Computed values

ordered Hg₀.₅Zn₀.₅O [R3m]; DFT (PBEsol); formation enthalpy: -0.8 eV atom⁻¹
Nb₃V₃Fe₅Zn [R3m]; DFT (PBE); magnetic moment per atom: 0.6 μB per atom
ordered Mg₀.₅Zn₀.₅Te [Amm2]; rev-vdW-DF2; volumetric mass density: 5.139 g/cm³; mean nearest-neighbour (NN) spacing: 2.801 Å; a-axis length: 3.980 Å; b lattice parameter: 3.970 Å; lattice constant c: 14.10 Å; avg. NN distance at the Mg site (3 neighbors): 2.871 Å
Sc2InN3 [C2/m], C2/m order with 50% unlike pairs; DFT (PBEsol); volumetric mass density: 5.851 g/cm³; mean nearest-neighbour (NN) spacing: 2.234 Å; a-axis length: 16.60 Å; b lattice parameter: 3.212 Å; lattice constant c: 5.560 Å; β angle of the conventional unit cell: 109.1 °
LuBiAl₂O₆ [P4/mmm]; DFT (PBEsol); effective mass of electrons: 0.32 mₑ
MnFeCoNi [P2/m], -1.5% (001) biaxial strain; DFT (PBE); longest Mn–X distance (X = first-shell neighbor): 2.502 Å; ε⊥ (normal to the (001) plane): 0.349 %
magnesium monosulfide [P6₃mc]; HSE06 hybrid DFT; calculated bandgap energy: 4.5 eV
CdSnMgO3 [Pmm2], at 12 GPa; MACE-MPA-0 (machine-learned potential); cell volume per atom: 12 A^3/atom
CoNi₄Si₁₀ [I4/m], shear strain of +4.5% between the [001] and [100] directions; GFN1-xTB (tight binding); strain-induced change in total energy: -6.003 meV atom⁻¹; σ_shear: -0.272 GPa
AlTaCSi [R3m]; PET-OMAD-S (machine-learned potential) (remark: without LO-TO splitting); highest Γ-point phonon frequency: 629 1/cm
GdGaAl₂O₆ [Cm]; DFT (PBEsol); cell volume per atom: 12 A^3/atom
stannite Cu2HgSnSe4 [I-42m]; HSE06 hybrid DFT; calculated Eg (direct): 0.283 eV [experimental value: band gap 0.17 eV (tetragonal)]